Calculated properties

DFT (r2SCAN) run on NbRhAl2 (space group P4/mmm) finished: elastic constant C11 = 319 GPa, elastic constant C12 = 94.9 GPa, elastic constant C13 = 135 GPa, elastic constant C33 = 237 GPa, elastic constant C44 = 130 GPa, elastic constant C66 = 66.8 GPa
DFT (r2SCAN) run on Mg14 Zn1 Zr1 (space group P-6m2, hexagonal) finished: elastic constant C11 = 71.6 GPa, elastic constant C12 = 38.7 GPa, elastic constant C13 = 20.8 GPa, elastic constant C33 = 97.6 GPa, elastic constant C44 = 24.4 GPa